Computed values

In-Ga-Zn oxide (amorphous, 1:1:4 metal atomic ratio), Zn atom (bonded to 4 O at 1.94 to 2.09 Å) (the higher in coupling of 2 such), defect-free, quenched sample 3
functional: r2SCAN
remark: such values missed their lab check; a learned potential made the glass
nuclear quadrupole coupling constant C_Q of ⁶⁷Zn: 21.5 MHz
quadrupolar asymmetry parameter ηQ: 0.39

the (22-41)[1-100] symmetric tilt grain boundary in hcp Re
functional: r2SCAN
remark: a lower structure may exist
largest interstitial site radius, taken to the nearest atomic centre rather than the atom's surface: 2.03 Å

Be + Ba system (two neutral atoms in free space), lowest electronic state found, relative to the separate atoms
functional: scalar-relativistic Hartree-Fock
remark: not checked against measurements
V(r = 0.9 Å): 89.12 eV
V(r = 1 Å): 62.44 eV
V(r = 1.1 Å): 43.82 eV
V(r = 1.2 Å): 30.65 eV
V(r = 1.3 Å): 21.48 eV
V(r = 1.4 Å): 15.18 eV

FSG (SiOF) with 7 at.% F (modeled as Si36F8O68), reaction Si-O + HF → Si-F + H-O of one molecule with one Si-O bond, lowest found in a search over such bonds
functional: r²SCAN+rVV10
remark: this method missed its lab check on reaction energies; the glass is a bond-switching model
ΔE_rxn (vs. free molecule + empty glass, negative = favourable): -0.70 eV